Simulation summary

compound  space group  theory  remark  position of the strongest infrared absorption line [1/cm]
Mg3Cr2O9 (magnesium chromium oxide)  Cmcm, #63  r2SCAN meta-GGA  with a line 90% as strong at 1022 cm⁻¹  898